First-principles data

| crystal | symmetry | system | theory | remark | result |
|---|---|---|---|---|---|
| wurtzite aluminum nitride | #186 | Au substituting for Al, direction-averaged, q = -2, n_def = 1e20 cm⁻³, carrier-phonon scattering not included | HSE06 (partly with r²SCAN force constants) + T-matrix and Boltzmann transport | the same calculation in r2SCAN missed its lab check on dopants that give free carriers; the defect's scattering is probably a little low; may not be converged in the phonon mesh; from a small supercell, whose images affect the defect strongly | κ_L (300 K, boundary MFP 20 nm) 27.1 W/m-K; κ_L (300 K, boundary MFP 100 nm) 55.4 W/m-K; κ_L (300 K, boundary MFP 1000 nm) 89.1 W/m-K |
| Gd-substituted wurtzite Al₀.₇₅Sc₀.₂₅N (8.33% cation-site substitution) | - | stress-free, Al₃₂Sc₁₂Gd₄N₄₈ SQS supercell, one configuration, monodomain | r²SCAN | not checked against measurements | stress-form piezoelectric constant (e33) 2.23 C/m2; stress-form piezoelectric constant (e31) -0.69 C/m2; stress-form piezoelectric constant (e15) -0.30 C/m2; effective thin-film piezoelectric coefficient e31,f -1.89 C/m2 |
| the gas-phase dissociative electron attachment e⁻ + AsOI2 → AsI2⁻ + O | - | - | B2GP-PLYP-D3(BJ)//ωB97X-D3(BJ) | not checked against measurements; a ground state's spin is unsure | thermodynamic energy threshold E_thr at 0 K 1.34 eV |
| decomposition of surface-bound CH₂C(O)CHC(C)O to surface-bound CH₂C(O)CC(C)O and hydrogen adatom on Mo(321) | - | - | optB88-vdW//rev-vdW-DF2 | the same calculation in rev-vdW-DF2 missed its lab check | reaction barrier measured from the adsorbed reactant 1.28 eV |
| Si(OH)₃–SiH₃ in aqueous solution | - | initial state, bond at the dash not yet attacked | B3LYP-D4/C-PCM | - | Si–Si distance to the leaving group 2.341 Å |
| zinc-blende InP | F-43m | N on P's site, charge 0, Td symmetry, atom: the defect's N, with 4 In as neighbours | r²SCAN | - | Einstein frequency along the stiffest axis (all other atoms fixed) 425 cm^-1; ν̃_E (intermediate-stiffness axis, all other atoms fixed) 425 cm^-1; single-atom vibrational frequency in the softest direction with all other atoms frozen 425 cm^-1 |
| Si(111) capped by a monolayer of H, one on each topmost Si | - | etch step (*Si)GeI3 + HF(g) → *SiH + GeI3F(g) (HF breaking the last Ge-Si back bond), surface area of 1.15 nm² per cell | transition-state theory on r²SCAN+rVV10 | this method missed its lab check on barriers | log10 of the rate per empty site in s⁻¹ for gas-phase reactant at 1 Torr crossing the barrier at 25 °C -29.5; log10 of the rate per empty site in s⁻¹ for gas-phase reactant at 1 Torr crossing the barrier at 250 °C -15.6; log10 of the rate per empty site in s⁻¹ for gas-phase reactant at 1 Torr crossing the barrier at 600 °C -8.1; log10 of the rate constant (s⁻¹) from the adsorbed state at 25 °C -24.7; log10 of the rate constant (s⁻¹) from the adsorbed state at 250 °C -9.2; log10 of the rate constant (s⁻¹) from the adsorbed state at 600 °C -0.9 |
| gas-phase electron-impact dissociative ionization e + MoBr₂(CO)₃ → MoBr(CO)₃⁺ + Br + 2e | - | - | B2GP-PLYP-D3(BJ)//ωB97X-D3(BJ) | not checked against measurements; a ground state's spin is unsure | thermodynamic energy threshold E_thr at 0 K 11.07 eV |